DFT results

1. gaseous NF2Cl, name: chlorodifluoroamine: ωB97M-V//ωB97X-D3(BJ) contribution of chlorine 3p atomic orbitals to the molecular orbital that loses an electron on vertical ionization 40 %, contribution of nitrogen 2p atomic orbitals to the molecular orbital that loses an electron on vertical ionization 28 %, contribution of fluorine 2p atomic orbitals to the molecular orbital that loses an electron on vertical ionization 20 %, contribution of nitrogen 2s atomic orbitals to the molecular orbital that loses an electron on vertical ionization 11 %, r.m.s. radius of the orbital that loses an electron on vertical ionisation 1.5 Å